DFT results

1. CsK$_2$MgBr$_5$ [Immm]: r2SCAN+rVV10 ⟨q$_{Bader}$⟩(Cs) 0.86 e, ⟨q$_{Bader}$⟩(K) 0.85 e, ⟨q$_{Bader}$⟩(Mg) 1.72 e, ⟨q$_{Bader}$⟩(Br) -0.85 e
2. TlZnAsSe$_3$ [P2$_1$/m]: r2SCAN+rVV10 ⟨q$_{Bader}$⟩(Tl) 0.59 e, ⟨q$_{Bader}$⟩(Zn) 0.77 e, ⟨q$_{Bader}$⟩(As) 0.65 e, ⟨q$_{Bader}$⟩(Se) -0.67 e
3. Li$_2$TiCl$_6$ [R-3]: r2SCAN+rVV10 ⟨q$_{Bader}$⟩(Li) 0.91 e, ⟨q$_{Bader}$⟩(Ti) 2.12 e, ⟨q$_{Bader}$⟩(Cl) -0.66 e
4. In$_3$Te [Imma]: r2SCAN+rVV10 ⟨q$_{Bader}$⟩(In) 0.24 e, ⟨q$_{Bader}$⟩(Te) -0.72 e
5. LaAgAl$_4$ [C2/m]: r2SCAN ⟨q$_{Bader}$⟩(La) 1.35 e, ⟨q$_{Bader}$⟩(Ag) -1.98 e, ⟨q$_{Bader}$⟩(Al) 0.16 e
6. AgAu2F12 [P-1]: r2SCAN+rVV10 ⟨q$_{Bader}$⟩(Ag) 1.37 e, ⟨q$_{Bader}$⟩(Au) 2.20 e, ⟨q$_{Bader}$⟩(F) -0.48 e
7. Hf$_3$MoZn$_2$ [Cmmm]: r2SCAN ⟨q$_{Bader}$⟩(Hf) 1.17 e, ⟨q$_{Bader}$⟩(Mo) -1.42 e, ⟨q$_{Bader}$⟩(Zn) -1.04 e
8. TaNb$_3$V$_8$ [P3m1]: r2SCAN ⟨q$_{Bader}$⟩(Ta) 0.14 e, ⟨q$_{Bader}$⟩(Nb) 0.41 e, ⟨q$_{Bader}$⟩(V) -0.17 e
9. ZrMoB$_2$ [Amm2]: r2SCAN ⟨q$_{Bader}$⟩(Zr) 1.57 e, ⟨q$_{Bader}$⟩(Mo) 0.34 e, ⟨q$_{Bader}$⟩(B) -0.96 e
10. SrCaV(PO$_4$)$_2$ [P-1]: r2SCAN+U ⟨q$_{Bader}$⟩(Sr) 1.71 e, ⟨q$_{Bader}$⟩(Ca) 1.62 e, ⟨q$_{Bader}$⟩(V) 1.56 e, ⟨q$_{Bader}$⟩(P) 3.86 e, ⟨q$_{Bader}$⟩(O) -1.58 e
11. Rb$_2$CuAuI$_6$ [C2/m]: r2SCAN+rVV10 ⟨q$_{Bader}$⟩(Rb) 0.85 e, ⟨q$_{Bader}$⟩(Cu) 0.42 e, ⟨q$_{Bader}$⟩(Au) 0.12 e, ⟨q$_{Bader}$⟩(I) -0.37 e
12. TiCo$_5$Ga$_4$ [P4/mmm]: r2SCAN ⟨q$_{Bader}$⟩(Ti) 1.37 e, ⟨q$_{Bader}$⟩(Co) -0.49 e, ⟨q$_{Bader}$⟩(Ga) 0.27 e
13. Sc$_3$Ni$_4$As$_4$ [Pm]: r2SCAN ⟨q$_{Bader}$⟩(Sc) 1.58 e, ⟨q$_{Bader}$⟩(Ni) -0.22 e, ⟨q$_{Bader}$⟩(As) -0.97 e
14. PaBrCl$_3$ [C2/m]: r2SCAN+rVV10 ⟨q$_{Bader}$⟩(Pa) 2.48 e, ⟨q$_{Bader}$⟩(Br) -0.57 e, ⟨q$_{Bader}$⟩(Cl) -0.64 e
15. La$_4$PtS$_7$ [C2/m]: r2SCAN ⟨q$_{Bader}$⟩(La) 1.93 e, ⟨q$_{Bader}$⟩(Pt) 0.19 e, ⟨q$_{Bader}$⟩(S) -1.13 e
16. Ba3Pb2ThO9 [P-3m1]: r2SCAN ⟨q$_{Bader}$⟩(Ba) 1.60 e, ⟨q$_{Bader}$⟩(Pb) 2.13 e, ⟨q$_{Bader}$⟩(Th) 2.69 e, ⟨q$_{Bader}$⟩(O) -1.31 e
17. Rb$_2$AgCuCl$_4$ [Fddd]: r2SCAN+rVV10 ⟨q$_{Bader}$⟩(Rb) 0.87 e, ⟨q$_{Bader}$⟩(Ag) 0.47 e, ⟨q$_{Bader}$⟩(Cu) 0.60 e, ⟨q$_{Bader}$⟩(Cl) -0.70 e
18. Na8CeSi6O18 [R-3m]: r2SCAN ⟨q$_{Bader}$⟩(Na) 0.89 e, ⟨q$_{Bader}$⟩(Ce) 2.49 e, ⟨q$_{Bader}$⟩(Si) 3.32 e, ⟨q$_{Bader}$⟩(O) -1.64 e
19. La$_6$NiRhIr$_2$ [R3]: r2SCAN ⟨q$_{Bader}$⟩(La) 1.15 e, ⟨q$_{Bader}$⟩(Ni) -1.35 e, ⟨q$_{Bader}$⟩(Rh) -1.66 e, ⟨q$_{Bader}$⟩(Ir) -1.96 e
20. Sr$_3$La$_2$Co$_4$FeO$_{15}$ [P1]: r2SCAN+U ⟨q$_{Bader}$⟩(Sr) 1.63 e, ⟨q$_{Bader}$⟩(La) 2.18 e, ⟨q$_{Bader}$⟩(Co) 1.70 e, ⟨q$_{Bader}$⟩(Fe) 1.94 e, ⟨q$_{Bader}$⟩(O) -1.20 e
21. La$_2$Ga$_4$Al$_3$ [Cmce]: r2SCAN ⟨q$_{Bader}$⟩(La) 1.30 e, ⟨q$_{Bader}$⟩(Ga) -1.13 e, ⟨q$_{Bader}$⟩(Al) 0.64 e
22. Sr$_2$Rh$_3$AuSn$_4$ [P-4m2]: r2SCAN ⟨q$_{Bader}$⟩(Sr) 1.43 e, ⟨q$_{Bader}$⟩(Rh) -0.99 e, ⟨q$_{Bader}$⟩(Au) -0.93 e, ⟨q$_{Bader}$⟩(Sn) 0.26 e
23. RbPb$_2$Br$_5$ [I4/mcm]: r2SCAN+rVV10 ⟨q$_{Bader}$⟩(Rb) 0.85 e, ⟨q$_{Bader}$⟩(Pb) 1.20 e, ⟨q$_{Bader}$⟩(Br) -0.65 e
24. Au1 Cs3 Te1 [P2$_{1}$/m, #11]: r2SCAN+rVV10 ⟨q$_{Bader}$⟩(Cs) 0.73 e, ⟨q$_{Bader}$⟩(Au) -0.75 e, ⟨q$_{Bader}$⟩(Te) -1.43 e
25. Sc$_8$IrAu$_2$ [C2/m]: r2SCAN ⟨q$_{Bader}$⟩(Sc) 1.34 e, ⟨q$_{Bader}$⟩(Ir) -4.06 e, ⟨q$_{Bader}$⟩(Au) -3.33 e
26. V$_4$Mn$_5$Fe [P4/mmm]: r2SCAN ⟨q$_{Bader}$⟩(V) 0.60 e, ⟨q$_{Bader}$⟩(Mn) -0.44 e, ⟨q$_{Bader}$⟩(Fe) -0.21 e
27. BaSrNiF$_6$ [P-31c]: r2SCAN+U ⟨q$_{Bader}$⟩(Ba) 1.75 e, ⟨q$_{Bader}$⟩(Sr) 1.71 e, ⟨q$_{Bader}$⟩(Ni) 1.48 e, ⟨q$_{Bader}$⟩(F) -0.82 e
28. CaAgBi [P63mc]: r2SCAN+rVV10 ⟨q$_{Bader}$⟩(Ca) 1.40 e, ⟨q$_{Bader}$⟩(Ag) -0.45 e, ⟨q$_{Bader}$⟩(Bi) -0.95 e
29. Rb$_3$K$_3$PbI$_8$ [R-3m]: r2SCAN+rVV10 ⟨q$_{Bader}$⟩(Rb) 0.82 e, ⟨q$_{Bader}$⟩(K) 0.83 e, ⟨q$_{Bader}$⟩(Pb) 1.02 e, ⟨q$_{Bader}$⟩(I) -0.75 e
30. Y$_2$PdZn [P4/mmm]: r2SCAN ⟨q$_{Bader}$⟩(Y) 1.57 e, ⟨q$_{Bader}$⟩(Pd) -1.83 e, ⟨q$_{Bader}$⟩(Zn) -1.30 e
31. Ti$_2$Nb$_5$Ru [Pbam]: r2SCAN ⟨q$_{Bader}$⟩(Ti) 1.04 e, ⟨q$_{Bader}$⟩(Nb) -0.10 e, ⟨q$_{Bader}$⟩(Ru) -1.60 e
32. Y$_2$RuSi$_2$ [C2/m]: r2SCAN ⟨q$_{Bader}$⟩(Y) 1.59 e, ⟨q$_{Bader}$⟩(Ru) -1.33 e, ⟨q$_{Bader}$⟩(Si) -0.93 e